Computed values

Q: What does transition-state theory on r2SCAN+rVV10 give for bis(ethylcyclopentadienyl)ruthenium adsorbed on a full inhibitor layer of butylphosphonic acid (bound by BuPO3H2 + OH* → PC4H10O3* + H2O; 3.4 per nm²) on amorphous SiO2 with 4.1 OH per nm² (1.45 nm² cell) (remark: not checked against measurements; one patch of a glass that a learned potential made; the slab has a lower form; with estimated vibrations)?
A: The Arrhenius activation energy of molecular desorption (250 °C) is 0.66 eV, the log10 of the prefactor of molecular desorption in s⁻¹ (250 °C) is 18.2, the log10 of the rate constant of molecular desorption in s⁻¹ (150 °C) is 10.4, the log10 of the rate constant of molecular desorption in s⁻¹ (250 °C) is 11.9 and the log10 of the rate constant of molecular desorption in s⁻¹ (350 °C) is 12.9.